Computed values

Ta₃PtS₈, two-dimensional (2D) nanosheet by DFT (PBE) (remark: doubtful: the cell and its end members may not have kept one structure) -> energy of mixing from TaS2 and PtS2 as such sheets 92.86 meV/atom